Computed values

| crystal | space group | case | functional | remark | result |
|---|---|---|---|---|---|
| amorphous-phase Al2O3, θ(F) = 7.2 nm⁻² | - | reaction Al* + 3 F* + HI(g) → Al vacancy + AlF2I(g) + HF(g) at a top Al atom (originally bonded to 2 O and 2 F), surface area of 1.11 nm² per cell | ωB97M-V//r2SCAN+rVV10 | r2SCAN+rVV10 missed its lab check on which materials etch; one patch of a glass that a learned potential made; the surface is metastable, as it has a lower form | ΔE_overall per atom removed 3.48 eV |
| monoclinic HfO2 | No. 14 | rhenium on the hafnium site (Re_Hf), total magnetization (μB): 1 for q = -2, 0 for q = -3, metastable minimum for q = -2 | r²SCAN | one charge is never the lowest (negative U) | total mass-weighted distortion ΔQ (-2/-3) 2.14 amu^½ Å; peak atomic displacement for the -2/-3 charge-state pair 0.11 Å |